Computed values

With r2SCAN+rVV10 and r2SCAN, we obtain for CdZnTe<sub>2</sub> [I-42d] a maximum longitudinal piezoelectric coefficient e<sub>33</sub>* of 0.04 C m⁻², a largest longitudinal piezoelectric charge coefficient of 0.8 pC/N, a maximum shear piezoelectric coefficient d of 1.6 pC/N, a magnitude of the hydrostatic piezoelectric coefficient d<sub>h</sub> of 0.0 pC/N, a maximum longitudinal piezoelectric voltage coefficient g<sub>33</sub>* of 8.7 mV m/N and a (k_t²)_max of 0.0 %.

With r²SCAN, we obtain for Cu4Ga3AlSe8 [P1] a maximum longitudinal piezoelectric coefficient e<sub>33</sub>* of 0.02 C m⁻², a largest longitudinal piezoelectric charge coefficient of 0.2 pC/N, a maximum shear piezoelectric coefficient d of 0.6 pC/N, a magnitude of the hydrostatic piezoelectric coefficient d<sub>h</sub> of 0.0 pC/N, a maximum longitudinal piezoelectric voltage coefficient g<sub>33</sub>* of 2.4 mV m/N and a (k_t²)_max of 0.0 %.

Calculations on Ca<sub>2</sub>WO<sub>5</sub> [C2] with r²SCAN yield a maximum longitudinal piezoelectric coefficient e<sub>33</sub>* of 0.98 C m⁻², a largest longitudinal piezoelectric charge coefficient of 19.0 pC/N, a maximum shear piezoelectric coefficient d of 22.4 pC/N, a magnitude of the hydrostatic piezoelectric coefficient d<sub>h</sub> of 5.8 pC/N, a maximum longitudinal piezoelectric voltage coefficient g<sub>33</sub>* of 235 mV m/N and a (k_t²)_max of 13.4 %.

With r²SCAN, we obtain for Mg4P6N12Se [I-43m] a maximum longitudinal piezoelectric coefficient e<sub>33</sub>* of 0.36 C m⁻², a largest longitudinal piezoelectric charge coefficient of 1.9 pC/N, a maximum shear piezoelectric coefficient d of 3.3 pC/N, a magnitude of the hydrostatic piezoelectric coefficient d<sub>h</sub> of 0.0 pC/N, a maximum longitudinal piezoelectric voltage coefficient g<sub>33</sub>* of 28.6 mV m/N and a (k_t²)_max of 0.7 %.

Calculations on GaOF [P4<sub>1</sub>2<sub>1</sub>2] with r²SCAN yield a maximum longitudinal piezoelectric coefficient e<sub>33</sub>* of 0.00 C m⁻², a largest longitudinal piezoelectric charge coefficient of 0.0 pC/N, a maximum shear piezoelectric coefficient d of 0.8 pC/N, a magnitude of the hydrostatic piezoelectric coefficient d<sub>h</sub> of 0.0 pC/N, a maximum longitudinal piezoelectric voltage coefficient g<sub>33</sub>* of 0.0 mV m/N and a (k_t²)_max of 0.0 %.

Calculations on SrCaZnAsP [Cmc2<sub>1</sub>] with r²SCAN yield a maximum longitudinal piezoelectric coefficient e<sub>33</sub>* of 1.10 C m⁻², a largest longitudinal piezoelectric charge coefficient of 24.8 pC/N, a maximum shear piezoelectric coefficient d of 33.7 pC/N, a magnitude of the hydrostatic piezoelectric coefficient d<sub>h</sub> of 7.5 pC/N, a maximum longitudinal piezoelectric voltage coefficient g<sub>33</sub>* of 130 mV m/N and a (k_t²)_max of 10.5 %.

With r2SCAN+rVV10 and r2SCAN, we obtain for WMo3Se8 [P-6m2] a maximum longitudinal piezoelectric coefficient e<sub>33</sub>* of 0.04 C m⁻², a largest longitudinal piezoelectric charge coefficient of 0.3 pC/N, a maximum shear piezoelectric coefficient d of 0.6 pC/N, a magnitude of the hydrostatic piezoelectric coefficient d<sub>h</sub> of 0.0 pC/N, a maximum longitudinal piezoelectric voltage coefficient g<sub>33</sub>* of 2.2 mV m/N and a (k_t²)_max of 0.0 %.

Calculations on half-Heusler ScAuSn with r²SCAN yield a maximum longitudinal piezoelectric coefficient e<sub>33</sub>* of 0.27 C m⁻², a largest longitudinal piezoelectric charge coefficient of 2.2 pC/N, a maximum shear piezoelectric coefficient d of 3.8 pC/N, a magnitude of the hydrostatic piezoelectric coefficient d<sub>h</sub> of 0.0 pC/N, a maximum longitudinal piezoelectric voltage coefficient g<sub>33</sub>* of 12.3 mV m/N and a (k_t²)_max of 0.2 %.

With r2SCAN and HSE06, we obtain for ZnMnGa<sub>4</sub>S<sub>8</sub> [C2] a maximum longitudinal piezoelectric coefficient e<sub>33</sub>* of 0.14 C m⁻², a largest longitudinal piezoelectric charge coefficient of 1.8 pC/N, a maximum shear piezoelectric coefficient d of 4.5 pC/N, a magnitude of the hydrostatic piezoelectric coefficient d<sub>h</sub> of 0.0 pC/N, a maximum longitudinal piezoelectric voltage coefficient g<sub>33</sub>* of 24.7 mV m/N and a (k_t²)_max of 0.3 %.

With r²SCAN, we obtain for K<sub>3</sub>O(NO<sub>2</sub>) [I4cm] a maximum longitudinal piezoelectric coefficient e<sub>33</sub>* of 0.24 C m⁻², a largest longitudinal piezoelectric charge coefficient of 5.8 pC/N, a maximum shear piezoelectric coefficient d of 6.7 pC/N, a magnitude of the hydrostatic piezoelectric coefficient d<sub>h</sub> of 0.9 pC/N, a maximum longitudinal piezoelectric voltage coefficient g<sub>33</sub>* of 65.6 mV m/N and a (k_t²)_max of 1.2 %.

With r²SCAN, we obtain for ferroelectric lithium metatantalate [R3c] a maximum longitudinal piezoelectric coefficient e<sub>33</sub>* of 3.78 C m⁻², a largest longitudinal piezoelectric charge coefficient of 17.6 pC/N, a maximum shear piezoelectric coefficient d of 35.3 pC/N, a magnitude of the hydrostatic piezoelectric coefficient d<sub>h</sub> of 3.2 pC/N, a maximum longitudinal piezoelectric voltage coefficient g<sub>33</sub>* of 41.1 mV m/N and a (k_t²)_max of 14.3 %.

With r2SCAN+rVV10 and r2SCAN, we obtain for NaSrAs [P-62m] a maximum longitudinal piezoelectric coefficient e<sub>33</sub>* of 0.10 C m⁻², a largest longitudinal piezoelectric charge coefficient of 1.8 pC/N, a maximum shear piezoelectric coefficient d of 3.6 pC/N, a magnitude of the hydrostatic piezoelectric coefficient d<sub>h</sub> of 0.0 pC/N, a maximum longitudinal piezoelectric voltage coefficient g<sub>33</sub>* of 13.4 mV m/N and a (k_t²)_max of 0.1 %.

Calculations on K<sub>2</sub>SnO<sub>2</sub> [P2<sub>1</sub>2<sub>1</sub>2<sub>1</sub>] with r²SCAN yield a maximum longitudinal piezoelectric coefficient e<sub>33</sub>* of 0.09 C m⁻², a largest longitudinal piezoelectric charge coefficient of 3.1 pC/N, a maximum shear piezoelectric coefficient d of 7.9 pC/N, a magnitude of the hydrostatic piezoelectric coefficient d<sub>h</sub> of 0.0 pC/N, a maximum longitudinal piezoelectric voltage coefficient g<sub>33</sub>* of 41.0 mV m/N and a (k_t²)_max of 0.2 %.

Calculations on HgAsP [P3m1] with r2SCAN+rVV10 and r2SCAN yield a maximum longitudinal piezoelectric coefficient e<sub>33</sub>* of 0.13 C m⁻², a magnitude of the hydrostatic piezoelectric coefficient d<sub>h</sub> of 3.2 pC/N, a maximum longitudinal piezoelectric voltage coefficient g<sub>33</sub>* of 81.7 mV m/N, a (k_t²)_max of 0.6 %, a largest thickness-shear coupling k² of 0.9 % and a maximum clamped-film piezoelectric constant e<sub>31</sub>,f of 0.16 C m⁻².

Calculations on MgZrRhAl [F-43m] with r²SCAN yield a maximum longitudinal piezoelectric coefficient e<sub>33</sub>* of 1.23 C m⁻², a largest longitudinal piezoelectric charge coefficient of 6.7 pC/N, a maximum shear piezoelectric coefficient d of 11.7 pC/N, a magnitude of the hydrostatic piezoelectric coefficient d<sub>h</sub> of 0.0 pC/N, a maximum longitudinal piezoelectric voltage coefficient g<sub>33</sub>* of 18.9 mV m/N and a (k_t²)_max of 1.7 %.

Calculations on kesterite AZTS with r²SCAN yield a maximum longitudinal piezoelectric coefficient e<sub>33</sub>* of 0.35 C m⁻², a largest longitudinal piezoelectric charge coefficient of 7.7 pC/N, a maximum shear piezoelectric coefficient d of 16.2 pC/N, a magnitude of the hydrostatic piezoelectric coefficient d<sub>h</sub> of 0.0 pC/N, a maximum longitudinal piezoelectric voltage coefficient g<sub>33</sub>* of 86.4 mV m/N and a (k_t²)_max of 1.5 %.

With r²SCAN, we obtain for Rb<sub>2</sub>Sr<sub>2</sub>(CO<sub>3</sub>)<sub>3</sub> [I2<sub>1</sub>3] a maximum longitudinal piezoelectric coefficient e<sub>33</sub>* of 0.04 C m⁻², a magnitude of the hydrostatic piezoelectric coefficient d<sub>h</sub> of 0.0 pC/N, a (k_t²)_max of 0.0 %, a largest thickness-shear coupling k² of 0.1 %, a maximum clamped-film piezoelectric constant e<sub>31</sub>,f of 0.06 C m⁻² and a largest piezoelectric energy harvesting (PEH) figure of merit of 0.05 GPa.

Calculations on β-silver monoiodide with r2SCAN+rVV10 and r2SCAN yield a maximum longitudinal piezoelectric coefficient e<sub>33</sub>* of 0.27 C m⁻², a largest longitudinal piezoelectric charge coefficient of 20.9 pC/N, a maximum shear piezoelectric coefficient d of 39.3 pC/N, a magnitude of the hydrostatic piezoelectric coefficient d<sub>h</sub> of 1.2 pC/N, a maximum longitudinal piezoelectric voltage coefficient g<sub>33</sub>* of 322 mV m/N and a (k_t²)_max of 2.9 %.

With r²SCAN, we obtain for BaBPO5 [P3221] a maximum longitudinal piezoelectric coefficient e<sub>33</sub>* of 0.10 C m⁻², a largest longitudinal piezoelectric charge coefficient of 1.4 pC/N, a maximum shear piezoelectric coefficient d of 5.2 pC/N, a magnitude of the hydrostatic piezoelectric coefficient d<sub>h</sub> of 0.0 pC/N, a maximum longitudinal piezoelectric voltage coefficient g<sub>33</sub>* of 19.5 mV m/N and a (k_t²)_max of 0.1 %.

Calculations on BaAgP<sub>3</sub>O<sub>9</sub> [P2<sub>1</sub>2<sub>1</sub>2<sub>1</sub>] with r²SCAN yield a maximum longitudinal piezoelectric coefficient e<sub>33</sub>* of 0.02 C m⁻², a largest longitudinal piezoelectric charge coefficient of 0.5 pC/N, a maximum shear piezoelectric coefficient d of 4.2 pC/N, a magnitude of the hydrostatic piezoelectric coefficient d<sub>h</sub> of 0.0 pC/N, a maximum longitudinal piezoelectric voltage coefficient g<sub>33</sub>* of 7.5 mV m/N and a (k_t²)_max of 0.0 %.

With r2SCAN+rVV10 and r2SCAN, we obtain for Cu2MoSe4 [I-42m] a maximum longitudinal piezoelectric coefficient e<sub>33</sub>* of 0.04 C m⁻², a largest longitudinal piezoelectric charge coefficient of 1.9 pC/N, a maximum shear piezoelectric coefficient d of 5.8 pC/N, a magnitude of the hydrostatic piezoelectric coefficient d<sub>h</sub> of 0.0 pC/N, a maximum longitudinal piezoelectric voltage coefficient g<sub>33</sub>* of 25.2 mV m/N and a (k_t²)_max of 0.0 %.

Calculations on In<sub>4</sub>Sn<sub>3</sub>O<sub>12</sub> [P1] with r²SCAN yield a maximum longitudinal piezoelectric coefficient e<sub>33</sub>* of 0.45 C m⁻², a largest longitudinal piezoelectric charge coefficient of 3.6 pC/N, a maximum shear piezoelectric coefficient d of 6.5 pC/N, a magnitude of the hydrostatic piezoelectric coefficient d<sub>h</sub> of 0.8 pC/N, a maximum longitudinal piezoelectric voltage coefficient g<sub>33</sub>* of 23.1 mV m/N and a (k_t²)_max of 0.5 %.

With r2SCAN+rVV10 and r2SCAN, we obtain for niobium oxydibromide (NbOBr<sub>2</sub>) [C2] a maximum longitudinal piezoelectric coefficient e<sub>33</sub>* of 5.36 C m⁻², a largest longitudinal piezoelectric charge coefficient of 32.6 pC/N, a maximum shear piezoelectric coefficient d of 31.9 pC/N, a magnitude of the hydrostatic piezoelectric coefficient d<sub>h</sub> of 20.2 pC/N, a maximum longitudinal piezoelectric voltage coefficient g<sub>33</sub>* of 91.5 mV m/N and a (k_t²)_max of 48.5 %.

Calculations on Mg<sub>2</sub>CdZn<sub>2</sub>Te<sub>5</sub> [I-4m2] with r2SCAN+rVV10 and r2SCAN yield a maximum longitudinal piezoelectric coefficient e<sub>33</sub>* of 0.08 C m⁻², a largest longitudinal piezoelectric charge coefficient of 1.8 pC/N, a maximum shear piezoelectric coefficient d of 3.6 pC/N, a magnitude of the hydrostatic piezoelectric coefficient d<sub>h</sub> of 0.0 pC/N, a maximum longitudinal piezoelectric voltage coefficient g<sub>33</sub>* of 22.2 mV m/N and a (k_t²)_max of 0.1 %.

With r²SCAN, we obtain for CuGaCl<sub>4</sub> [P-42c] a maximum longitudinal piezoelectric coefficient e<sub>33</sub>* of 0.10 C m⁻², a largest longitudinal piezoelectric charge coefficient of 5.4 pC/N, a maximum shear piezoelectric coefficient d of 14.7 pC/N, a magnitude of the hydrostatic piezoelectric coefficient d<sub>h</sub> of 0.0 pC/N, a maximum longitudinal piezoelectric voltage coefficient g<sub>33</sub>* of 121 mV m/N and a (k_t²)_max of 0.8 %.

With r2SCAN+rVV10 and HSE06, we obtain for C<sub>2</sub>H<sub>8</sub>Cl<sub>2</sub>MnN<sub>4</sub>O<sub>2</sub> [Iba2] a maximum longitudinal piezoelectric coefficient e<sub>33</sub>* of 0.16 C m⁻², a (k_t²)_max of 1.5 %, a maximum clamped-film piezoelectric constant e<sub>31</sub>,f of 0.32 C m⁻² and a largest piezoelectric energy harvesting (PEH) figure of merit of 1.5 GPa.

With r²SCAN, we obtain for Ba3Zn3(TeO6)(PO4)2 [P321] a maximum longitudinal piezoelectric coefficient e<sub>33</sub>* of 0.45 C m⁻², a largest longitudinal piezoelectric charge coefficient of 7.4 pC/N, a maximum shear piezoelectric coefficient d of 14.9 pC/N, a magnitude of the hydrostatic piezoelectric coefficient d<sub>h</sub> of 0.0 pC/N, a maximum longitudinal piezoelectric voltage coefficient g<sub>33</sub>* of 72.1 mV m/N and a (k_t²)_max of 1.8 %.

Calculations on Ag2HgSiS4 [I-42m] with r²SCAN yield a maximum longitudinal piezoelectric coefficient e<sub>33</sub>* of 0.37 C m⁻², a largest longitudinal piezoelectric charge coefficient of 9.4 pC/N, a maximum shear piezoelectric coefficient d of 22.1 pC/N, a magnitude of the hydrostatic piezoelectric coefficient d<sub>h</sub> of 0.0 pC/N, a maximum longitudinal piezoelectric voltage coefficient g<sub>33</sub>* of 77.5 mV m/N and a (k_t²)_max of 1.2 %.

Calculations on Ba2Ca2BiSbO [I4mm] with r2SCAN+rVV10 and r2SCAN yield a maximum longitudinal piezoelectric coefficient e<sub>33</sub>* of 0.16 C m⁻², a largest longitudinal piezoelectric charge coefficient of 2.6 pC/N, a maximum shear piezoelectric coefficient d of 2.6 pC/N, a magnitude of the hydrostatic piezoelectric coefficient d<sub>h</sub> of 0.8 pC/N, a maximum longitudinal piezoelectric voltage coefficient g<sub>33</sub>* of 14.3 mV m/N and a (k_t²)_max of 0.2 %.

Calculations on calcium tellurite (CaTeO<sub>3</sub>) [P2<sub>1</sub>] with r²SCAN yield a maximum longitudinal piezoelectric coefficient e<sub>33</sub>* of 0.15 C m⁻², a largest longitudinal piezoelectric charge coefficient of 5.0 pC/N, a maximum shear piezoelectric coefficient d of 10.2 pC/N, a magnitude of the hydrostatic piezoelectric coefficient d<sub>h</sub> of 0.1 pC/N, a maximum longitudinal piezoelectric voltage coefficient g<sub>33</sub>* of 60.5 mV m/N and a (k_t²)_max of 0.6 %.

Calculations on Cu<sub>3</sub>VSe<sub>2</sub>S<sub>2</sub> [Cmm2] with r²SCAN yield a maximum longitudinal piezoelectric coefficient e<sub>33</sub>* of 0.15 C m⁻², a largest longitudinal piezoelectric charge coefficient of 3.5 pC/N, a maximum shear piezoelectric coefficient d of 6.6 pC/N, a magnitude of the hydrostatic piezoelectric coefficient d<sub>h</sub> of 0.4 pC/N, a maximum longitudinal piezoelectric voltage coefficient g<sub>33</sub>* of 51.3 mV m/N and a (k_t²)_max of 0.5 %.

With r2SCAN+U and HSE06, we obtain for MgFeTi4O10 [Amm2] a maximum longitudinal piezoelectric coefficient e<sub>33</sub>* of 0.23 C m⁻², a largest longitudinal piezoelectric charge coefficient of 1.5 pC/N, a maximum shear piezoelectric coefficient d of 3.0 pC/N, a magnitude of the hydrostatic piezoelectric coefficient d<sub>h</sub> of 0.3 pC/N, a maximum longitudinal piezoelectric voltage coefficient g<sub>33</sub>* of 7.3 mV m/N and a (k_t²)_max of 0.1 %.